DFT results

| Compound | Symmetry | Theory | Average distance between Co and its 8 nearest neighbours [angstrom] |
|---|---|---|---|
| MnFe2Co | Imma | DFT (PBEsol) | 2.427 |